Simulation summary

Crystal & Space group & Case & Functional & Remark & Result & experimental value \\
\hline
orthorhombic Ir1 Mg3 Rh2 & Cmmm, No. 65 & - & DFT-PBEsol & - & enthalpy of formation -0.3 eV per atom & - \\
orthorhombic Al1 Ta1 & Cmcm, No. 63 & - & AM05 & doubtful & average Fermi velocity 4.877 10⁵ m/s & - \\
cubic Pt1 Sb1 Zn1 & F$\bar{4}$3m, No. 216 & - & DFT-PBEsol & - & density of states N(E) averaged over approximately E$_F$ ± 0.2 eV 0.338 states/eV per atom; average Fermi velocity 9.383 10⁵ m/s; direction-averaged Drude plasma frequency 6.531 eV; ⟨ρλ⟩ (orientational average) 11.61 10⁻¹⁶ Ω m² & - \\
monoclinic Ca2 Ge2 Se3 Te1 & Pm, No. 6 & - & DFT-HSE06 & doubtful: it includes the strain energy of another functional's geometry & alloy formation enthalpy from the R$\bar{3}$m parent compounds CaGeTe$_2$ and CaGeSe$_2$ 13.07 meV atom⁻¹ & - \\
tetragonal As4 In2 Sn1 Zn1 & I$\bar{4}$2m, No. 121 & - & HISS+SOC & - & calculated energy gap 0.7 eV & - \\
Rb2ZrCl6 & R-3 & - & HSE06+D3 & - & crystal density 2.896 g cm⁻³; mean nearest-neighbour (NN) spacing 2.721 Å; length of lattice vector a 7.273 Å; c-axis lattice parameter 17.83 Å; ⟨d$_{NN}$⟩ (Rb site, 6-fold coordination) 3.630 Å & Rb2ZrCl6 (Fm-3m): density = 2.94 g/cm³ (298 K) \\
rhombohedral S1 Se1 Sr2 & R3m, No. 160 & - & DFT-PBEsol & without LO-TO splitting & top zone-centre optical mode 222 1/cm & - \\
tetragonal Hf1 V5 W2 & I4/mmm, No. 139 & - & DFT-PBEsol & - & resistivity ρ at 300 K 23 uOhm cm & - \\
trigonal Al1 B1 P2 & P3m1, No. 156 & - & rSCAN & - & volume per atom 16 Å³ per atom & - \\
cubic Li1 P1 Rh1 Y1 & F$\bar{4}$3m, No. 216 & - & DFT (LDA) & - & conduction-band effective mass 0.39 mₑ & - \\
orthorhombic K3 O1 Rb3 S2 & Fmm2, No. 42 & - & r2SCAN+D3(BJ)-ATM & - & softest optical mode frequency at q = 0 (negative if unstable) -41.35 1/cm; mean clamped-ion dielectric constant 3.553; zero-frequency electronic refractive index (directional average) 1.885 & - \\
tetragonal Al1 N2 Sc1 & P$\bar{4}$m2, No. 115 & at 1.5 GPa & B3LYP & - & calculated direct gap E$_g$,dir 4.722 eV & - \\